Calculated properties

compound & space group & functional & result \\
\hline
CdTlNaCl₆ & P3̄1c & r²SCAN+rVV10 shifted to the HSE06 gap & refractive index perpendicular to the c axis at 589 nm 1.92; n (E ∥ c, λ = 589 nm) 1.90 \\
NpY₃Ca₂N₆ & C2/m & DFT (r2SCAN) & conduction-band effective mass along b 0.38 mₑ; electron effective mass at 10° from [101] 0.39 mₑ; electron effective mass at 10° from [101̄] 1.6 mₑ \\
ErPN₂ & P2₁/m & DFT (r2SCAN) & cell volume per atom 14 Å3/atom \\
InBiNa₂Se₄ & P2/m & r²SCAN+rVV10 & mean atoms-in-molecules (AIM) basin volume for Na 9.7 Å³; mean atoms-in-molecules (AIM) basin volume for Bi 22.8 Å³; mean atoms-in-molecules (AIM) basin volume for In 17.1 Å³; mean atoms-in-molecules (AIM) basin volume for Se 35.4 Å³ \\
Cu₅Ni₄La₂ & Fmmm & DFT (r2SCAN) & calculated bandgap energy 0.0 eV \\
Ta₂NaKO₆ & P4/mmm & r²SCAN + spin-orbit coupling & valence-band spin splitting Δ_v 0.00 meV; spin-splitting parameter α of the valence band 0.00 eV Å; spin-orbit split-off energy of the conduction band 0.44 eV; conduction-band spin splitting Δ_c 0.00 meV; spin-splitting strength α in the conduction band 0.00 eV Å \\
Zn₄Zr₃ & I4/mmm & DFT (r2SCAN) & average Bader charge of Zr 0.68 e; average Bader charge of Zn -0.51 e \\
BiGa₂Sb & I4̄2d & r²SCAN+rVV10 & mean atoms-in-molecules (AIM) basin volume for Ga 21.9 Å³; mean atoms-in-molecules (AIM) basin volume for Bi 38.9 Å³; mean atoms-in-molecules (AIM) basin volume for Sb 37.0 Å³ \\